Q: What does PBE0-D3(BJ)//ωB97X-D3(BJ) give for the gas-phase dissociation AgBr → Ag + Br (remark: not checked against measurements; includes a large, rough spin-orbit shift)?
A: The bond dissociation energy at 0 K is 2.76 eV.